Calculated properties

Formula  Symmetry  System  Method  Result
BaSrHf₂O₆  #146  -  r²SCAN  cell parameter a 5.685 Å; lattice constant c 16.53 Å; ρ_calc 7.297 g/cm3; mean nearest-neighbour (NN) spacing 2.151 Å; minimum distance from Sr to its nearest neighbors 2.459 Å; longest Sr–neighbour distance in the first coordination sphere 2.609 Å
Nb4VMo  P-3m1  -  r²SCAN  cell parameter a 4.522 Å; lattice constant c 5.690 Å; ρ_calc 8.546 g/cm3; mean nearest-neighbour (NN) spacing 2.771 Å
Li₃PTeSe₃  #8  +1.5% biaxial strain in the (100) plane  r²SCAN  cell parameter a 8.620 Å; length of lattice vector b 8.731 Å; lattice constant c 6.833 Å; ρ_calc 3.447 g/cm3; mean nearest-neighbour (NN) spacing 2.381 Å; minimum distance from Te to its nearest neighbors 2.462 Å
CuGePS  #160  -  r²SCAN  cell parameter a 3.747 Å; lattice constant c 18.46 Å; ρ_calc 4.420 g/cm3; mean nearest-neighbour (NN) spacing 2.215 Å; minimum distance from Cu to its nearest neighbors 2.219 Å; longest Cu–neighbour distance in the first coordination sphere 2.284 Å
Hf₂BTe  #166  -  r²SCAN  cell parameter a 3.626 Å; lattice constant c 19.93 Å; ρ_calc 10.88 g/cm3; mean nearest-neighbour (NN) spacing 2.555 Å
Pb₂Sn₂S₃Se  #166  -4.5% uniaxial strain along [0001]  r²SCAN  cell parameter a 4.271 Å; lattice constant c 39.35 Å; ρ_calc 6.628 g/cm3; mean nearest-neighbour (NN) spacing 2.943 Å; minimum distance from Se to its nearest neighbors 2.991 Å; longest Se–neighbour distance in the first coordination sphere 2.991 Å
ZrSSe  #156  at 4.5 GPa  r²SCAN+D3(BJ)  cell parameter a 3.655 Å; lattice constant c 5.671 Å; ρ_calc 5.119 g/cm3; mean nearest-neighbour (NN) spacing 2.577 Å; minimum distance from S to its nearest neighbors 2.534 Å; longest S–neighbour distance in the first coordination sphere 2.534 Å
PdIn₂  #225  -  r²SCAN  cell parameter a 6.395 Å; ρ_calc 8.535 g/cm3; mean nearest-neighbour (NN) spacing 2.769 Å; mean nearest-neighbour (NN) distance of palladium for a coordination number of 8 2.769 Å